Calculated properties

Pd7InSb2As2 in I4/mmm, No. 139
functional: r²SCAN
imaginary part of the dielectric constant due to interband transitions at 0.5 eV: 48
imaginary part of the dielectric constant due to interband transitions at 0.75 eV: 40
imaginary part of the dielectric constant due to interband transitions at 1 eV: 45
imaginary part of the dielectric constant due to interband transitions at 1.25 eV: 51
imaginary part of the dielectric constant due to interband transitions at 1.5 eV: 43
imaginary part of the dielectric constant due to interband transitions at 2 eV: 20

Li4RhIrGa2 in P-4m2, No. 115
functional: r²SCAN
mean atomic volume: 13.1 Å³ per atom